Calculated properties

* K2Ba2BiSb (P-4m2), -0.75% biaxial strain in the (100) plane: DFT-r2SCAN static dielectric constant 9.1
* MgZn2O3 (P63mc): DFT-PBEsol E_f -1.87 eV per atom
* Zr2HfC2N (P-3m1): LDA (VWN) electronic DOS in a window of about ±0.2 eV centered on the Fermi energy 0.178 states/eV per atom
* Na3Ag3As2 (R-3m): PET-OMat-S+D3(BJ) (machine-learned potential) incompressibility 37 GPa
* Hf3ZrC4 (I4/mmm): BEEF-vdW electronic DOS in a window of about ±0.2 eV centered on the Fermi energy 0.137 states/eV per atom
* CaGeN (P4/nmm), +3% uniaxial strain along [001]: MACE-MPA-0 (machine-learned potential) E_strain 8.986 meV per atom, stress along the uniaxial loading direction (positive for tension) 5.695 GPa
* Fe6BSiGe (P-6): DFT (LDA) (remark: doubtful: it includes the strain energy of another functional's geometry) Fe6BGe2–Fe6BSi2 mixing energy (P-62m endmembers as reference) 0.082 meV per atom
* BiTeS (C2/m), +2.4% uniaxial strain along [010]: DFT (LDA) V/N 29.5 A^3/atom